Crystal	System	Method	Remark	Result
C2H4 adsorbate on Ni-terminated δ-Ni2Si(100) (lattice axes b < a < c)	-	r2SCAN+rVV10//rev-vdW-DF2	the same calculation in rev-vdW-DF2 missed its lab check	E_ads (negative if bound) -1.53 eV; formation energy relative to CH4(g) and H2(g) 1.09 eV
an intermediate of the gas-phase ligand exchange TiBr4 + Al(C2H5)3 → Ti(C2H5)Br3 + Al(C2H5)2Br	singlet, with both the old and the new bonds	r2SCAN-D4//ωB97X-D3(BJ)	not checked against measurements	enthalpy change from the free reactants at 298 K -39.2 kJ mol⁻¹